crystal	space group	method	remark	net magnetization [μ_B/atom]
kagome CoSn	-	r2SCAN	the magnetic order is undecided	0.0
orthorhombic Lu2NiSn6	Cmmm	r2SCAN	-	0.0
CaZr(BO3)2	R-3	r2SCAN	-	0.0
rhombohedral Ba4Pd3ZnP4	R3	r2SCAN	-	0.0